bare amorphous Al2O3, C atom (in C2H5; bonded to 2 H and C, and to Al of the surface) of reacted ZnEt2 (split into C2H5Zn (on O) and C2H5 (on Al)), coverage 0.90 per nm²
functional: r2SCAN+rVV10
remark: one small patch, and a learned potential made the glass; other products may be lower
carbon–hydrogen bond length: 1.10 Å
interatomic distance between bonded C atoms: 1.54 Å
distance from adsorbate C to the bonded surface Al atom: 1.98 Å
vertical position with respect to the top non-H surface atom prior to adsorption: 1.6 Å

hydroxylated ($\bar{1}$11) facet of m-HfO$_2$ bearing 2.3 terminal and 2.3 bridging OH groups plus 2.3 adsorbed H$_2$O per nm², C atom (in C5H5Mg; bonded to H, 2 C and Mg; one of 5 alike) of the adsorbed product of the step O-H* + MgCp2 → O-Mg(C5H5)* + CpH, coverage 0.76 per nm²
functional: r2SCAN+rVV10
remark: the product may have lower forms
carbon–hydrogen bond length: 1.08 Å
shortest C–C bond: 1.41 Å
maximum bond distance r$_{max}$(C–C): 1.42 Å
carbon–magnesium bond length: 2.40 Å
vertical position with respect to the top non-H surface atom prior to adsorption: 2.6 Å